Formula; Case; Functional; Remark; Result
Si0.5Ge0.5 biaxially strained to match the underlying Si(001) substrate; "Ge atom (bonded to 3 Si at 2.38 to 2.40 Å and 1 Ge at 2.43 Å; 3.8 Å from the defect's centre; 0.7 Å into the Si0.5Ge0.5 from the interface) at a Ge vacancy (charge 0; 3.5 Å into the Si0.5Ge0.5 from the interface) in a stack"; r²SCAN ΔSCF on HSE06 geometries; "atoms' shifts narrowly missed their lab check; one small model of the interface"; Ge 2p BE shift (reference: mean line position inside defect-free Si0.5Ge0.5) -0.13 eV
diamond-cubic Ge; substitutional Bi next to substitutional S (Bi_Ge–S_Ge), at the measured lattice, charge +1, atom: Ge with 1 S at 2.40 Å and 3 Ge at 2.44 to 2.47 Å, 2.4 Å from the defect; PBEsol ΔSCF on r²SCAN geometries; "such values missed their lab check; one k-point can split like atoms by about 0.3 eV; less sure, as charge may have moved towards the hole"; change in germanium 2p binding energy from its perfect-crystal value 0.58 eV
Al2O3 on Ge(001); "Ge atom (bonded to 1 N at 1.92 Å and 3 Ge at 2.43 to 2.54 Å; bonded to the added N; 1.9 Å into the Ge from the interface) at a Ge dangling bond (backed by three Ge) with N in place of the Ge (charge 0; 1.1 Å into the Ge from the interface) in a stack"; r²SCAN ΔSCF on HSE06 geometries; "atoms' shifts narrowly missed their lab check; one small model of the interface"; ΔBE (Ge 2p, same atom, with defect minus without) 0.49 eV
HfO2/SiO2 on Si0.75Ge0.25(001) strained to Si; "Ge atom (bonded to 2 Si at 2.33 to 2.38 Å, 1 Al at 2.38 Å and 1 Ge at 2.42 Å; bonded to the added Al; 1.8 Å into the Si0.75Ge0.25 from the Si0.75Ge0.25/SiO2 interface at the channel's lower face) at a Si dangling bond (backed by two Ge and one O) with Al in place of the Si (charge 0; 0.7 Å into the Si0.75Ge0.25 from the Si0.75Ge0.25/SiO2 interface at the channel's lower face) in a stack"; HSE06 ΔSCF; "atoms' shifts narrowly missed their lab check; one small model of the interface; the alloy is an ordered stand-in"; Ge 2p BE shift (reference: mean line position inside defect-free Si0.75Ge0.25) -0.27 eV